DFT results

formula; symmetry; functional; remark; result
hexagonal Mn3MgAs2; P-62m, #189; r2SCAN; the magnetic order is undecided; "largest atomic moment 4.09 μB; magnetisation 0.35 T; size of the spin polarisation at Fermi level 89 %; lead of parallel spins over the best other order -104 meV per magnetic atom"
hexagonal Al8Cr; P63/mcm, #193; r2SCAN; -; "largest atomic moment 2.83 μB; magnetisation 0.00 T; size of the spin polarisation at Fermi level 0.0 %; lead of parallel spins over the best other order -104 meV per magnetic atom"
tetragonal CrCsBr2Cl; P4/mmm, #123; r2SCAN+rVV10; -; "largest atomic moment 3.56 μB; magnetisation 0.33 T; size of the spin polarisation at Fermi level 100 %; lead of parallel spins over the best other order 25 meV per magnetic atom"
CuSiO2F2; Imma; r2SCAN+rVV10; -; "largest atomic moment 0.71 μB; magnetisation 0.00 T; lead of parallel spins over the best other order -15 meV per magnetic atom"
SrTcSbF; P4/nmm; r2SCAN; the magnetic order is undecided; "largest atomic moment 1.08 μB; magnetisation 0.14 T; size of the spin polarisation at Fermi level 1 %; lead of parallel spins over the best other order 0.0 meV per magnetic atom"
Ba2MnSbO6; Fm-3m; PBE; -; "largest atomic moment 3.11 μB; magnetisation 0.00 T; size of the spin polarisation at Fermi level 0.0 %; lead of parallel spins over the best other order -13 meV per magnetic atom"
orthorhombic CoK2As2; Cmcm, #63; r2SCAN+rVV10; -; "largest atomic moment 1.62 μB; magnetisation 0.00 T; size of the spin polarisation at Fermi level 0.0 %; lead of parallel spins over the best other order -5.4 meV per magnetic atom"
monoclinic GdKGeS4; P21, #4; r2SCAN; -; "largest atomic moment 6.98 μB; magnetisation 0.00 T; lead of parallel spins over the best other order 0.0 meV per magnetic atom"
monoclinic SnMnO4; P2/c, #13; PBE+U; the magnetic order is undecided; "largest atomic moment 2.76 μB; magnetisation 0.53 T; lead of parallel spins over the best other order 0.0 meV per magnetic atom"
trigonal RuMnAgBr6; P312, #149; r2SCAN+U+rVV10; the magnetic order is undecided; "largest atomic moment 4.55 μB; magnetisation 0.00 T; size of the spin polarisation at Fermi level 0.0 %; lead of parallel spins over the best other order -2.2 meV per magnetic atom"
tetragonal FeKOF2; P4/mmm, #123; PBE; -; "largest atomic moment 3.44 μB; magnetisation 0.00 T; lead of parallel spins over the best other order -277 meV per magnetic atom"
orthorhombic PdMn2Ba6Te3O18; Immm, #71; r2SCAN+U; the magnetic order is undecided; "largest atomic moment 4.20 μB; magnetisation 0.22 T; lead of parallel spins over the best other order 0.0 meV per magnetic atom"
trigonal Bi8Mn7; P-3m1, #164; r2SCAN+rVV10; -; "largest atomic moment 3.99 μB; magnetisation 0.80 T; size of the spin polarisation at Fermi level 33 %; lead of parallel spins over the best other order 62 meV per magnetic atom"
rhombohedral RuTiMn2O6; R3, #146; r2SCAN+U; -; "largest atomic moment 4.04 μB; magnetisation 0.86 T; lead of parallel spins over the best other order 24 meV per magnetic atom"
orthorhombic CoLaSi2; Cmcm, #63; r2SCAN; the magnetic order is undecided; "largest atomic moment 0.51 μB; magnetisation 0.00 T; size of the spin polarisation at Fermi level 0.0 %; lead of parallel spins over the best other order -2 meV per magnetic atom"
RbGd3O4F2; P-3m1; r2SCAN+rVV10; the magnetic order is undecided; "largest atomic moment 6.88 μB; magnetisation 0.52 T; lead of parallel spins over the best other order -3 meV per magnetic atom"